Computed values

formula, space group, system, functional, remark, result
Co1 Na1 O4 Pt1(001), "Imma, No. 74", without spin polarization, r2SCAN, may be polar, surface energy γ 1.41 J m-2
Ca2Fe2N3, C2/m, (001) surface, r2SCAN, -, surface energy γ 1.06 J m-2
Cd1 O3 Pt1, "Pmma, No. 51", -, HSE06, -, total magnetic moment per atom 0.00 μB/atom
Mg1 O6 Sr2 Te1, "I4/m, No. 87", -, "r2SCAN, without spin-orbit coupling, over all directions", -, average electron effective mass 0.45 mₑ